Simulation summary

r²SCAN+rVV10 run on amorphous Al2O3 with 7.2 OH groups/nm², surface Al atom (bonded to 5 O, and to O of the adsorbate; 3.4 Å below the adsorbate-free surface's top heavy atom) beside intact adsorbed H2O, adsorbate coverage of 0.90 per nm² (remark: one small patch, and a learned potential made the glass; the surface is metastable, as it has a lower form) finished: shortest Al–O bond length = 1.78 Å, distance from Al to its farthest bonded O neighbor = 1.96 Å, aluminum–oxygen bond distance to the adsorbate = 2.18 Å